Calculated properties

sphalerite-type AlN with Ca and Ta occupying 4.17% and 2.08% of the cation sublattice, respectively, relaxed lattice parameters and positions (zero stress), one Al₄₅Ca₂TaN₄₈ SQS, no configurational averaging by r2SCAN+rVV10 => ECN(N) 3.9, average length of bonds to N 1.899 Å
layered hexagonal (held flat) Al0.67Sc0.33N with B on 16.7% of the cation sites, clamped to the wurtzite phase's (0001) plane at 0% biaxial strain, one quasi-random Al24Sc16B8N48 cell by r2SCAN+rVV10 => ECN(N) 2.5, average length of bonds to N 1.728 Å
wurtzite-type GaN with zinc substituted on 12.5% and tin on 12.5% of the cation sites, relaxed lattice parameters and positions (zero stress), one Ga₃₆Zn₆Sn₆N₄₈ SQS, no configurational averaging by r2SCAN+rVV10 => ECN(N) 3.9, average length of bonds to N 1.969 Å
Lu-substituted Al₀.₇₅Sc₀.₂₅N in the layered hexagonal phase, kept flat, with Lu at 8.33% cation-site occupancy, relaxed lattice parameters and positions (zero stress), one Al₃₂Sc₁₂Lu₄N₄₈ SQS, no configurational averaging by r2SCAN+rVV10 => ECN(N) 4.5, average length of bonds to N 2.018 Å
sphalerite-type GaN with Zn and Si occupying 8.33% and 8.33% of the cation sublattice, respectively, relaxed lattice parameters and positions (zero stress), one Ga₄₀Zn₄Si₄N₄₈ SQS, no configurational averaging by r2SCAN+rVV10 => ECN(N) 3.9, average length of bonds to N 1.923 Å
wurtzite-type GaN with strontium substituted on 8.33% and silicon on 8.33% of the cation sites, relaxed lattice parameters and positions (zero stress), one Ga₄₀Sr₄Si₄N₄₈ SQS, no configurational averaging by r2SCAN+rVV10 => ECN(N) 3.6, average length of bonds to N 1.928 Å
layered hexagonal (held flat) Al0.67Sc0.33N with Si on 6.25% of the cation sites and compensating vacancies on 2.08% of the cation sites, stress-free, one quasi-random Al28Sc16Si3N48 cell by r2SCAN+rVV10 => ECN(N) 4.2, average length of bonds to N 1.989 Å
wurtzite Ga₀.₇₅Sc₀.₂₅N doped with 16.7% Y on the cation sites, relaxed lattice parameters and positions (zero stress), one Ga₂₈Sc₁₂Y₈N₄₈ SQS, no configurational averaging by r2SCAN+rVV10 => ECN(N) 3.7, average length of bonds to N 2.019 Å
wurtzite-type AlN with magnesium substituted on 25% and tantalum on 12.5% of the cation sites, (0001) film, ε_xx = ε_yy = -3%, single SQS cell (Al₃₀Mg₁₂Ta₆N₄₈) by r2SCAN+rVV10 => ECN(N) 3.8, average length of bonds to N 1.909 Å
wurtzite-type GaN with calcium substituted on 8.33% and titanium on 8.33% of the cation sites, (0001) film, ε_xx = ε_yy = -2%, single SQS cell (Ga₄₀Ca₄Ti₄N₄₈) by r2SCAN+rVV10 => ECN(N) 3.8, average length of bonds to N 1.937 Å
tetragonal (P42/nmc) phase of HfO₂ with cation-site Nb on 3.12% of cation sites and anion-site N on 1.56% of anion sites, relaxed lattice parameters and positions (zero stress), one Hf₃₁NbO₆₃N SQS, no configurational averaging by r2SCAN+rVV10 => ECN(N) 2.6, average length of bonds to N 2.013 Å
wurtzite-type GaN with lithium substituted on 8.33% and tantalum on 8.33% of the cation sites, relaxed lattice parameters and positions (zero stress), one Ga₄₀Li₄Ta₄N₄₈ SQS, no configurational averaging by r2SCAN+rVV10 => ECN(N) 3.9, average length of bonds to N 1.951 Å
rock salt Al0.67Sc0.33N with Gd on 4.17% of the cation sites, stress-free, one quasi-random Al30Sc16Gd2N48 cell by r2SCAN+rVV10 => ECN(N) 5.7, average length of bonds to N 2.115 Å
sphalerite-type AlN with Ca and V occupying 4.17% and 2.08% of the cation sublattice, respectively, relaxed lattice parameters and positions (zero stress), one Al₄₅Ca₂VN₄₈ SQS, no configurational averaging by r2SCAN+rVV10 => ECN(N) 3.9, average length of bonds to N 1.895 Å
wurtzite Al₀.₈₃Sc₀.₁₇N doped with 4.17% Y on the cation sites, relaxed lattice parameters and positions (zero stress), one Al₃₈Sc₈Y₂N₄₈ SQS, no configurational averaging by r2SCAN+rVV10 => ECN(N) 3.8, average length of bonds to N 1.924 Å
wurtzite-type GaN with zinc substituted on 25% and tungsten on 8.33% of the cation sites, relaxed lattice parameters and positions (zero stress), one Ga₃₂Zn₁₂W₄N₄₈ SQS, no configurational averaging by r2SCAN+rVV10 => ECN(N) 3.8, average length of bonds to N 1.951 Å